{"compound": "diamond cubic Si", "space_group": "Fd3̄m, No. 227", "system": "substitutional zirconium dopant, neutral, Zr relaxed off the site", "method": "PBEsol", "remark": "from a small supercell, whose images affect the defect strongly", "smallest eigenvalue of the on-site force-constant matrix of Zr [eV/Å²]": 5.8, "on-site force constant of Zr along the intermediate principal axis [eV/Å²]": 14.4, "Zr self-force constant along the stiffest principal axis [eV/Å²]": 14.4}
{"compound": "beta-SiC", "system": "substitutional zirconium impurity at the carbon site, neutral, Zr relaxed off the site, like an interstitial beside a vacancy", "method": "PBEsol", "remark": "from a small supercell, whose images affect the defect strongly", "smallest eigenvalue of the on-site force-constant matrix of Zr [eV/Å²]": 14.1, "on-site force constant of Zr along the intermediate principal axis [eV/Å²]": 30.8, "Zr self-force constant along the stiffest principal axis [eV/Å²]": 30.8}
{"compound": "rhombohedral ZnInGaO₄", "space_group": "R3m, No. 160", "system": "substitutional zirconium impurity at the zinc site, ordered model, charge +2", "method": "r²SCAN", "smallest eigenvalue of the on-site force-constant matrix of Zr [eV/Å²]": 28.6, "on-site force constant of Zr along the intermediate principal axis [eV/Å²]": 29.0, "Zr self-force constant along the stiffest principal axis [eV/Å²]": 29.0}
{"compound": "tetragonal rutile SnO₂", "system": "substitutional zirconium impurity at the tin site, neutral", "method": "r²SCAN", "smallest eigenvalue of the on-site force-constant matrix of Zr [eV/Å²]": 14.9, "on-site force constant of Zr along the intermediate principal axis [eV/Å²]": 21.5, "Zr self-force constant along the stiffest principal axis [eV/Å²]": 27.7}
{"compound": "cubic BN", "system": "substitutional zirconium impurity at the boron site, charge +1", "method": "PBEsol", "remark": "from a small supercell, whose images affect the defect strongly", "isotropic on-site force constant of Zr [eV/Å²]": 40.4}
{"compound": "monoclinic ZrO₂", "space_group": "P2₁/c, No. 14", "method": "PBEsol", "smallest eigenvalue of the on-site force-constant matrix of Zr [eV/Å²]": 21.0, "on-site force constant of Zr along the intermediate principal axis [eV/Å²]": 22.5, "Zr self-force constant along the stiffest principal axis [eV/Å²]": 22.7}
{"compound": "zinc-blende InAs", "space_group": "F-43m", "system": "Zr on In's site, charge +1", "method": "PBEsol", "remark": "the host's gap nearly or wholly closes in this functional", "isotropic on-site force constant of Zr [eV/Å²]": 11.5}